Calculated properties

Q: What does HSE06 give for Mg2HfGeSe6 (R3)?
A: The calculated band gap is 0.7 eV.

Task: estimate the AM05 result for CrMn2Ni (Fm-3m) (remark: doubtful).
Answer: density of states within about 0.2 eV of the Fermi level 1.110 states/eV per atom, mean Fermi velocity 2.738 10⁵ m/s, spin polarisation near the Fermi level -15.62 % and largest spin moment on one atom 3.438 μB

Q: What does r2SCAN-L give for WSi (P4/nmm)?
A: The volume is 14 Å³/atom.

Q: What does PBEsol give for SrZnPt2Sn (I-4m2)?
A: The density of states within about 0.2 eV of the Fermi level is 0.448 states/eV per atom, the shear modulus (Hill average) is 23.20 GPa, the Young's modulus (Hill average) is 64.60 GPa, the elastic constant C11 is 114.9 GPa, the elastic constant C12 is 79.00 GPa and the elastic constant C13 is 95.40 GPa.

Task: estimate the HSE06 result for tetragonal Ga4NAs2Bi (I-42m, No. 121).
Answer: calculated band gap 0.4 eV

Q: What does PBEsol give for orthorhombic sodium cadmium iodide Na2CdI4 (Cmmm, No. 65)?
A: The calculated smallest direct gap is 2.477 eV.

Q: What does HSE06 give for monoclinic Zn3MgTeSe3 (Pm, No. 6) (constrained to the CdZn3TeSe3 lattice)?
A: The lowest optical phonon at the zone centre (negative if imaginary) is 54.48 cm⁻¹.

Q: What does r2SCAN+D3(BJ) give for zinc-blende GaSb (F-43m) (at 3 GPa)?
A: The volume is 27 Å³/atom.

Task: estimate the PET-OMat-S+D3(BJ) (machine-learned potential) result for tetragonal hafnium titanium oxide HfTiO4 (I4_1md, No. 109) (+2.4% axial strain in the [001] direction) (remark: without LO-TO splitting).
Answer: top optical phonon 797 cm-1

Q: What does r²SCAN give for rhombohedral Ir-Pt-Rh compound IrPt3Rh4 (R-3m, No. 166) (at a pressure of 1.5 GPa)?
A: The density of states within about 0.2 eV of the Fermi level is 1.452 states/eV per atom.

Q: What does Stillinger-Weber (force field) give for Cd2HgSe3 (Cm)?
A: The volume is 28 Å³/atom.

Task: estimate the HSE06 result for MoPt (Pmma).
Answer: volume 15 Å³/atom

Task: estimate the PET-OMat-S (machine-learned potential) result for trigonal MoHf3C2Si2 (P3m1, No. 156).
Answer: elastic constant C44 139.3 GPa, Poisson's ratio (Hill average) 0.252, longitudinal speed of sound in a polycrystal 5.633 km/s, transverse speed of sound in a polycrystal 3.246 km/s and elastic Debye temperature 436.8 K

Q: What does r²SCAN give for trigonal Mn3Be3Se4Te2 (P3m1, No. 156) (remark: not the ground state)?
A: The net moment is 1.2 μB/atom.

Task: estimate the HSE06 result for Hg2SeS (C2/m).
Answer: volume 26 Å³/atom

Q: What does AM05 give for tetragonal niobium cobalt germanide NbCoGe (P4/nmm, No. 129)?
A: The density of states within about 0.2 eV of the Fermi level is 0.474 states/eV per atom.

Q: What does MS-B86bl give for Ti4C5 (I4/m) (on the lattice of Ti4N5)?
A: The density of states within about 0.2 eV of the Fermi level is 0.346 states/eV per atom.

Q: What does r²SCAN give for tetragonal copper thallium aluminum selenide Cu2TlAlSe4 (I-42m, No. 121)?
A: The density is 5.937 g/cm³, the mean distance to the nearest neighbour is 2.451 Å, the lattice constant a is 5.779 Å, the lattice constant c is 11.29 Å and the mean distance from the Tl site to its 4 nearest neighbours is 2.715 Å.

Q: What does HSE06 give for Ni5Al2 (R-3m)?
A: The density of states within about 0.2 eV of the Fermi level is 0.357 states/eV per atom.

Q: What does vdW-DF-cx give for ScFeO3 (R-3c) (remark: doubtful)?
A: The energy of formation is -2.6 eV/atom.

Task: estimate the r²SCAN result for trigonal La3As2Bi (P-3m1, No. 164) (remark: without LO-TO splitting).
Answer: top optical phonon 176 cm-1

Q: What does HSE06 give for MnCo2Ge (Fm-3m) (+1.6% uniaxial strain along [111])?
A: The volume is 12 Å³/atom.

Q: What does PBEsol give for monoclinic cadmium zinc sulfide CdZn2S3 (Cc, No. 9) (at a pressure of 2 GPa)?
A: The static permittivity is 9.

Q: What does BLYP give for GaTi2N MAX phase?
A: The density of states within about 0.2 eV of the Fermi level is 0.418 states/eV per atom.